DFT results

GdZn (space group Pm-3m)
functional: DFT (r2SCAN)
magnetization M: 3.87 μB per atom
observed: saturation moment per atom = 3.75 μB (printed per Gd atom)

HfGeTe4 (space group Cmc2_1)
functional: vdW-DF-cx
magnetization M: 0.00 μB per atom

TbSe2 (space group P4/nmm)
functional: DFT (r2SCAN)
remark: 4f moments left out
magnetization M: 0.00 μB per atom

ZnRuO4 (space group Cmmm)
functional: r2SCAN+rVV10
magnetization M: 0.00 μB per atom

Mn7Fe (space group Im-3m)
functional: DFT (r2SCAN)
magnetization M: 0.61 μB per atom

In2SiI8 (space group C2/m)
functional: r2SCAN+rVV10
magnetization M: 0.00 μB per atom

ordered Hf0.75Zr0.25O2 (space group P1)
functional: r2SCAN+rVV10
magnetization M: 0.00 μB per atom

La11YAu12Bi16 (space group P-4)
functional: HSEsol
magnetization M: 0.00 μB per atom

Li23CuNb8O32 (space group Cm)
functional: hybrid DFT (HSE06)
magnetization M: 0.00 μB per atom

TaWB (space group Cm)
functional: DFT (r2SCAN)
magnetization M: 0.00 μB per atom

Ir3Si2 (space group P-3m1)
functional: DFT (LDA)
magnetization M: 0.00 μB per atom

Sc4ZrN5 (space group Immm)
functional: DFT (r2SCAN)
magnetization M: 0.00 μB per atom

Ir7VN16 (space group P1)
functional: DFT (r2SCAN)
remark: the magnetic order is undecided
magnetization M: 0.05 μB per atom

KCu2S3 (space group Cmcm)
functional: HSEsol
magnetization M: 0.00 μB per atom

ZrCuZn5 (space group P4/mmm)
functional: DFT (r2SCAN)
magnetization M: 0.00 μB per atom

ZnGaON (space group Pca2_1)
functional: DFT (r2SCAN)
magnetization M: 0.00 μB per atom

AcNbO4 (space group I41/a)
functional: r2SCAN+rVV10
magnetization M: 0.00 μB per atom

Y3Pd2In3 (space group Cmcm)
functional: DFT (r2SCAN)
magnetization M: 0.00 μB per atom

Dy3Hg5In (space group P63/mcm)
functional: DFT (r2SCAN)
remark: 4f moments left out
magnetization M: 0.00 μB per atom

BiIrSe (space group P2_13)
functional: HSE06+D3
magnetization M: 0.00 μB per atom

pyrochlore Lu2Sn2O7
functional: HSEsol
magnetization M: 0.00 μB per atom

La2MgCrO6 (space group P-1)
functional: DFT (r2SCAN)
magnetization M: 0.00 μB per atom

rock-salt CaS (space group Fm-3m)
functional: DFT (r2SCAN)
magnetization M: 0.00 μB per atom

AgBe16Sn15As32 (space group P-4)
functional: DFT (r2SCAN)
magnetization M: 0.00 μB per atom

Ta4Ru (space group I4/m)
functional: DFT (r2SCAN)
magnetization M: 0.00 μB per atom

PrIrI (space group P-3m1)
functional: r2SCAN+rVV10
remark: 4f moments left out
magnetization M: 0.00 μB per atom

LaCuSe2 (space group P2_1/c)
functional: DFT (r2SCAN)
magnetization M: 0.00 μB per atom

GeSi7 (space group R3m)
functional: hybrid DFT (HSE06)
magnetization M: 0.00 μB per atom

K2Cu2ThSe4 (space group C2/m)
functional: DFT (r2SCAN)
magnetization M: 0.00 μB per atom

Li3Ba2TaN4 (space group C2/c)
functional: r2SCANh
magnetization M: 0.00 μB per atom

SrNi4O8 (space group R-3m)
functional: r2SCAN+U+rVV10
magnetization M: 0.00 μB per atom

Zr6FeGa2 (space group P-62m)
functional: DFT (r2SCAN)
magnetization M: 0.00 μB per atom